## As1 Mg4 N6 P1 in Cm
PET-OMAD-S (machine-learned potential) results
shear modulus (Hill average): 73.49 GPa
Young's modulus (Hill average): 188.2 GPa
highest zone-centre vibration of the computed cell: 952.1 cm⁻¹
energy of mixing from Mg2PN3 and Mg2AsN3 in the Cmc21 structure: 8.683 meV/atom
Poisson's ratio (Hill average): 0.280
longitudinal speed of sound in a polycrystal: 8.349 km/s

## barium fluorotitanate (BaTiF$_6$) in Fm-3m
LDA results
Poisson's ratio (Hill average): 0.371

## tungsten monophosphide (WP) in P-6m2
r2SCAN-L results
theoretical band gap: 0.00 eV
expt.: WP (B31, Pnma): band gap 0 eV (a metal, no gap)

## L12 TaCo3 in Pm-3m
r2SCAN results
density of states within about 0.4 eV of the Fermi level: 0.802 states/eV per atom
highest zone-centre vibration of the computed cell: 293.9 cm⁻¹

## Co1 Pt1 Si4 in P4/mmm, at 9 GPa
r2SCAN results
density of states within about 0.2 eV of the Fermi level: 0.209 states/eV per atom
Drude plasma energy (mean over directions): 5.263 eV
Drude plasma energy (in the basal plane): 5.426 eV
Drude plasma energy (along c): 4.923 eV
resistivity times mean free path, ρλ (mean over directions): 15.50 10⁻¹⁶ Ω m²
resistivity times mean free path, ρλ (in the basal plane): 15.11 10⁻¹⁶ Ω m²

## H6 Ru1 Sr2 in Fm-3m, +3% biaxial strain in the (001) plane
mBEEF results
theoretical band gap: 2.84 eV

## BaGeS2 in Pm
r2SCAN results
remark: without LO-TO splitting
highest zone-center phonon: 354 cm⁻¹

## Pt1 S1 Se5 Sn2 in Cm
rVV10 results
theoretical band gap: 0.52 eV